Calculated properties

Crystal  Symmetry  Case  Method  Result
orthorhombic TaTiW₂  Pmmm  -  PBEsol  lowest optical phonon frequency at Γ (imaginary shown as negative) 127.4 cm^-1
wurtzite AlSb  P63mc  -2.25% biaxial strain in the (10-10) plane  WC  lowest optical phonon frequency at Γ (imaginary shown as negative) 36.89 cm^-1
tetragonal ordered Si₀.₅Ge₀.₅  I4̄m2  under biaxial strain of -2.4% in the (001) plane  RPBE  lowest optical phonon frequency at Γ (imaginary shown as negative) 82.24 cm^-1
cubic Fe₄P  Pm3̄m  -  MACE-MPA-0 (machine-learned potential)  lowest optical phonon frequency at Γ (imaginary shown as negative) -153.7 cm^-1
thallium gallium disulfide  -  free-standing 2D crystal, strained -1% along both in-plane axes  PBEsol  lowest optical phonon frequency at Γ (imaginary shown as negative) 47.38 cm^-1
trigonal Cd₂MgS₂Se  P3m1  under biaxial strain of -2.4% in the (112̄0) plane  MACE-MPA-0 (machine-learned potential)  lowest optical phonon frequency at Γ (imaginary shown as negative) 27.37 cm^-1
tetragonal lead tetrafluoride  I4/mmm  external pressure of 4 GPa  PBE+D3(BJ)  lowest optical phonon frequency at Γ (imaginary shown as negative) 94.33 cm^-1; ⟨ε∞⟩ 3.251; directionally averaged long-wavelength refractive index 1.803
L10 AuCu  P4/mmm  under biaxial strain of -2% in the (001) plane  PBE  lowest optical phonon frequency at Γ (imaginary shown as negative) 135.8 cm^-1
GeTi3O8  P312  -4.5% uniaxial strain along [0001]  PET-OMat-S+D3(BJ) (machine-learned potential)  lowest optical phonon frequency at Γ (imaginary shown as negative) -71.50 cm^-1
cubic CoCuFePb  F4̄3m  -  MACE-MPA-0 (machine-learned potential)  lowest optical phonon frequency at Γ (imaginary shown as negative) 94.87 cm^-1
monoclinic NiTi  -  under biaxial strain of -4.5% in the (010) plane  r²SCAN  lowest optical phonon frequency at Γ (imaginary shown as negative) 163.7 cm^-1
Ga3AlAs4  P3m1  -  PET-OMAD-S (machine-learned potential)  lowest optical phonon frequency at Γ (imaginary shown as negative) 44.87 cm^-1